Calculated properties

| Formula | Symmetry | Method | Enthalpy of formation [eV atom⁻¹] |
|---|---|---|---|
| cubic Sc2Zr6SO | No. 225 | MACE-MPA-0 (machine-learned potential) | -0.82 |
| triclinic SrAs2Se3S | No. 1 | r²SCAN | -0.75 |